{"compound": "gaseous MoCl4", "system": "10 Pa in 100 Pa of N2", "method": "PBE0-D3(BJ)", "remark": "not checked against measurements; a ground state's spin is unsure", "log10 of the equilibrium fraction of formula units that are monomers (100 °C)": 0.0, "log10 of the equilibrium fraction of formula units that are monomers (200 °C)": 0.0, "log10 of the equilibrium fraction of formula units that are monomers (300 °C)": 0.0, "log10 of the equilibrium fraction of formula units that are monomers (400 °C)": 0.0}
{"compound": "gaseous Nb(CH3O)5", "system": "10 Pa in 100 Pa of N2", "method": "r2SCAN-D4//PBE0-D3(BJ)", "remark": "not checked against measurements", "log10 of the equilibrium fraction of formula units that are monomers (100 °C)": -1.3, "log10 of the equilibrium fraction of formula units that are monomers (200 °C)": 0.0, "log10 of the equilibrium fraction of formula units that are monomers (300 °C)": 0.0, "log10 of the equilibrium fraction of formula units that are monomers (400 °C)": 0.0}